DFT results

β-SiC, H at an interstitial site paired with B incorporated on the C sublattice, 3C polytype, charge 0, C2v symmetry, local vibrational mode: the 3rd highest of 3, in a phonon gap
functional: r2SCAN
remark: its lab check passed, but had no case like this
isotope shift of the harmonic wavenumber (D in place of the defect's H): -19.2 cm-1
harmonic H/D wavenumber ratio (D in place of the defect's H): 1.027

C (Fd-3m), interstitial C, charge -1, D2 but nearly D2d symmetry, local vibrational mode: the highest of 2, mainly a stretch of C-C
functional: r2SCAN
isotope shift of the harmonic wavenumber (¹³C in place of ¹²C at the defect's C): -38.9 cm-1
isotope shift of the harmonic wavenumber (¹³C in place of ¹²C at a C 1.29 Å from the defect's C): -34.1 cm-1

w-AlN, Ga incorporated on the Al sublattice paired with B incorporated on the Al sublattice, charge 0, Cs symmetry, local vibrational mode: the only one, mainly a stretch of N-B, in a phonon gap
functional: r2SCAN
remark: its lab check passed, but had no case like this
isotope shift of the harmonic wavenumber (¹⁰B in place of ¹¹B at the defect's B): 5.2 cm-1

wurtzite GaN, native N interstitial paired with B incorporated on the Ga sublattice, charge +1, Cs symmetry, local vibrational mode: the 4th highest of 8
functional: r2SCAN
remark: may lie within the host's longitudinal optical band
isotope shift of the harmonic wavenumber (¹⁵N in place of ¹⁴N at the defect's N): -0.9 cm-1
isotope shift of the harmonic wavenumber (¹⁰B in place of ¹¹B at the defect's B): 15.0 cm-1

2H-MoS2, O incorporated on the S sublattice paired with Cl incorporated on the S sublattice, 2H polytype, at the measured lattice, charge 0, Cs symmetry, local vibrational mode: the highest of 3, mainly a stretch of Mo-O
functional: r2SCAN
isotope shift of the harmonic wavenumber (¹⁸O in place of ¹⁶O at the defect's O): -23.0 cm-1

ZB InP, O incorporated on the P sublattice paired with O incorporated on the P sublattice, charge 0, C2v symmetry, local vibrational mode: the highest of 5, shared by the defect's O and O
functional: r2SCAN
isotope shift of the harmonic wavenumber (¹⁸O in place of ¹⁶O at both of the defect's O): -20.9 cm-1

bixbyite In2O3 (Ia-3), N on O's site next to Si on In's site, charge +4, C1 symmetry, local vibrational mode: the highest of 6 found about its light atoms, shared by the defect's Si and N
functional: r2SCAN
remark: its lab check passed, but had no case like this; the defect has a further local mode, which wasn't calculated
isotope shift of the harmonic wavenumber (³⁰Si in place of ²⁸Si at the defect's Si): -3.8 cm-1
isotope shift of the harmonic wavenumber (¹⁵N in place of ¹⁴N at the defect's N): -23.6 cm-1

zinc-blende GaAs, Se incorporated on the As sublattice paired with C incorporated on the As sublattice, charge 0, Cs symmetry, local vibrational mode: the 2nd highest of 3
functional: r2SCAN
isotope shift of the harmonic wavenumber (¹³C in place of ¹²C at the defect's C): -20.9 cm-1